Calculated properties

monoclinic Al4PAs3 [Cm] ((001) in-plane biaxial strain of -0.75%) was studied in DFT (PBEsol), where its lattice constant a equals 14.64 Å, its lattice constant b equals 3.942 Å, its lattice constant c equals 6.893 Å, its density equals 3.420 g/cm³, its mean distance to the nearest neighbour equals 2.410 Å and its shortest distance from As to its first shell of neighbours equals 2.432 Å.
Within DFT (PBE), Ti3W4 [Fmmm] is found to have a lattice constant a of 3.167 Å, a lattice constant b of 4.554 Å, a lattice constant c of 31.81 Å, a density of 12.73 g/cm³, a mean distance to the nearest neighbour of 2.733 Å and a shortest distance from Ti to its first shell of neighbours of 2.737 Å.
MgZn5O6 [P3m1] (-1.5% uniaxial strain along [1-100]) was studied in DFT (PBEsol), where its lattice constant a equals 3.216 Å, its lattice constant c equals 15.65 Å, its density equals 5.240 g/cm³, its mean distance to the nearest neighbour equals 1.970 Å, its shortest distance from Mg to its first shell of neighbours equals 1.956 Å and its longest distance from Mg to its first shell of neighbours equals 1.980 Å.
monoclinic PbCd3S2Se2 [Cm] ((100) in-plane biaxial strain of -1%) was studied in DFT (PBEsol), where its lattice constant a equals 15.79 Å, its lattice constant b equals 4.210 Å, its lattice constant c equals 7.380 Å, its density equals 5.634 g/cm³, its mean distance to the nearest neighbour equals 2.600 Å and its shortest distance from Se to its first shell of neighbours equals 2.603 Å.
monoclinic BaCaSb4 [Pm] ((100) in-plane biaxial strain of -1%) was studied in DFT (PBEsol), where its lattice constant a equals 4.790 Å, its lattice constant b equals 4.275 Å, its lattice constant c equals 9.175 Å, its density equals 6.025 g/cm³, its mean distance to the nearest neighbour equals 3.080 Å and its shortest distance from Sb to its first shell of neighbours equals 2.927 Å.
Within DFT (PBEsol), WTiCN [P-3m1] (+1.5% biaxial strain in the (0001) plane) is found to have a lattice constant a of 2.956 Å, a lattice constant c of 10.90 Å, a density of 10.38 g/cm³, a mean distance to the nearest neighbour of 2.163 Å, a shortest distance from W to its first shell of neighbours of 2.163 Å and a longest distance from W to its first shell of neighbours of 2.229 Å.
tetragonal TiAl (titanium aluminide) [P4/nmm] was studied in r2SCAN meta-GGA, where its lattice constant a equals 2.831 Å, its lattice constant c equals 8.145 Å, its density equals 3.807 g/cm³, its mean distance to the nearest neighbour equals 2.830 Å, its shortest distance from Al to its first shell of neighbours equals 2.828 Å and its longest distance from Al to its first shell of neighbours equals 2.838 Å. Experimentally, TiAl (P4/mmm) has a density of 3.91 g/cm³.
Within DFT (PBEsol), Sc3Ga2N5 [C2/m] (-0.75% biaxial strain in the (001) plane) is found to have a lattice constant a of 9.617 Å, a lattice constant b of 4.405 Å, a lattice constant c of 6.781 Å, a density of 5.453 g/cm³, a mean distance to the nearest neighbour of 2.100 Å and a shortest distance from Ga to its first shell of neighbours of 2.051 Å.
trigonal WMoTa2S8 [P3m1] ((0001) in-plane biaxial strain of -0.5%) was studied in PBE+D3(BJ), where its lattice constant a equals 3.211 Å, its lattice constant c equals 24.08 Å, its density equals 6.936 g/cm³, its mean distance to the nearest neighbour equals 2.431 Å, its shortest distance from S to its first shell of neighbours equals 2.411 Å and its longest distance from S to its first shell of neighbours equals 2.448 Å.
trigonal MgZn4CdO6 [P3m1] was studied in DFT (PBE), where its lattice constant a equals 3.329 Å, its lattice constant c equals 16.24 Å, its density equals 5.265 g/cm³, its mean distance to the nearest neighbour equals 2.009 Å, its shortest distance from Zn to its first shell of neighbours equals 1.979 Å and its longest distance from Zn to its first shell of neighbours equals 2.024 Å.
orthorhombic CdV2O5 [Pmmn] was studied in PBE+U, where its lattice constant a equals 3.559 Å, its lattice constant b equals 11.75 Å and its lattice constant c equals 5.076 Å.
rhombohedral Li7TaO6 [R3] (uniaxial [1-100] strain of -0.75%) was studied in DFT (PBEsol), where its lattice constant a equals 5.504 Å, its lattice constant c equals 14.58 Å, its density equals 4.218 g/cm³, its mean distance to the nearest neighbour equals 1.914 Å, its shortest distance from Ta to its first shell of neighbours equals 1.985 Å and its longest distance from Ta to its first shell of neighbours equals 2.030 Å.